DFT results

cubic FeCo₇ (space group Fm3̄m, #225) / phonons alone in PBEsol, with the spins held in order, at 300 K / electronic mean free path ℓ (300 K, phonon scattering only): 57.9 nm / intrinsic (phonon-limited) resistivity ρ at 300 K: 2.46 μΩ-cm
Zr₂InC MAX phase / GGA-PBEsol / electrical resistivity at 300 K: 14.4 μΩ-cm
monoclinic CuMnO₂ (space group C2/m, #12) / r²SCAN+U with independent particles and r²SCAN+U's gap, where absorption reaches 1 per μm (remark: by direct transitions alone, 0.30 eV above the indirect gap) / absorption onset (α = 1 μm⁻¹): 1.44 eV
tetragonal Ba₁₀Bi₄O₃ (space group I4/mmm, #139), (103) slab / r²SCAN / surface formation energy: 0.42 J/m²
monoclinic Al₃Se₂S₂ (space group C2/m, #12) / anisotropic Eliashberg theory in r²SCAN / superconducting transition temperature from anisotropic Eliashberg theory in r2SCAN, including any correction for spin-orbit coupling: 1.1 K
CuPt-ordered Ga₀.₅Al₀.₅As (space group R3m, #160) / AMSET without the carriers' screening of phonons (r²SCAN's bands fitted to HSE06's, with spin-orbit coupling) / relative contribution of polar optical phonons to hole scattering in the pure crystal at 600 K: 88 % / AMSET peak σS² along the most favorable axis divided by σS² along the least favorable axis at equal p-type doping and 600 K: 1.1 / peak thermoelectric power factor (PF) for holes along the most favorable axis calculated with AMSET at 600 K: 31.9 μW/(cm K²) / hole conductivity σ_p from AMSET (10¹⁹ holes/cm³, 600 K): 90 S/cm / hole mobility at p = 10¹⁹ cm⁻³ and 600 K (AMSET): 56 cm2/V·s
cubic sodium molybdate / HSE / theoretical minimum vertical gap between the valence and conduction bands: 6.16 eV / theoretical energy gap including spin-orbit interaction: 6.13 eV / density ρ: 3.61 g/cm³ / formation energy with respect to competing phases: -107 meV/atom; vs experiment: optical gap 4.57 eV (absorption edge from [F(R)hv]^2 plot, UV-Vis diffuse reflectance), density 3.6 g/cm³ (cubic, H1_1 type)
C11b Hf₂Cu, (103) slab / r²SCAN / surface formation energy: 1.95 J/m²
cubic OsSn (space group P2₁3, #198) / HSE / theoretical minimum vertical gap between the valence and conduction bands: 0.67 eV / theoretical energy gap including spin-orbit interaction: 0.26 eV
cubic Th₃Ni₃Sn₄ (space group I4̄3d, #220) / r²SCAN / shear elastic modulus: 35 GPa / tensile modulus: 95 GPa
Hf3GaC2 (space group P63/mmc) / Eliashberg theory (on r²SCAN's linear response, with PBEsol's spin-orbit correction) / electronic heat capacity coefficient calculated with r2SCAN, after any correction for spin-orbit interaction: 3.60 mJ/(mol K²) / superconducting transition temperature from anisotropic Eliashberg theory in r2SCAN, including any correction for spin-orbit coupling: 0.5 K / electron-phonon interaction constant λ: 0.31 / isotropic Eliashberg T_c: 0.0 K / r2SCAN λ⟨ω²⟩ with spin-orbit correction where applied: 244 meV² / Allen-Dynes logarithmic average frequency ω_ln (r2SCAN, any SOC correction included): 14.3 meV
HgIn2S4 (space group Fd-3m), (100) surface / r²SCAN / surface formation energy: 0.42 J/m²
ZnBeO2 (space group Pna21) / HSE / theoretical minimum vertical gap between the valence and conduction bands: 4.77 eV
hexagonal TiMoN₂ (space group P6₃/mmc, #194) / r²SCANh / theoretical energy band gap: 0.00 eV
Ca4FeAl5Si6O24(OH)2 (space group Pm) / HSE06, on the structure from r²SCAN+U / electronic dielectric constant: 2.94
spiroffite-type Co₂Te₃O₈ / PBEsol+U, on the structure from r²SCAN+U, of the electrons alone, at long wavelengths / refractive index anisotropy (Δn): 0.237 / refr. index: 2.166
MoPt4 (space group Immm) / r²SCAN / V/N: 15.2 Å^3/atom
orthorhombic WAl₄ (space group Cmmm, #65) / r²SCAN / E_f: 0.25 eV per atom
C-type lanthanum oxide, temperature: 600 / r²SCAN / phonon thermal conductivity along the c axis at 600 K from r2SCAN Boltzmann transport calculations: 3.42 W m⁻¹ K⁻¹
MgMoN2 (space group P63/mmc) / G0W0 with spin-orbit coupling / theoretical energy band gap: 1.31 eV
monoclinic MnNi₅ (space group C2/m, #12) / r²SCAN / magnetization M: 1.18 μB per atom
Mg2Si2AsP3 (space group C2) / r²SCAN / shear elastic modulus: 36 GPa / tensile modulus: 94 GPa
orthorhombic MgZn₂S₃ (space group Cmc2₁, #36) / DD-r²SCANH with spin-orbit coupling / theoretical energy band gap: 4.58 eV
LiV3O6 (space group R3) / r²SCAN / E_f: -2.61 eV per atom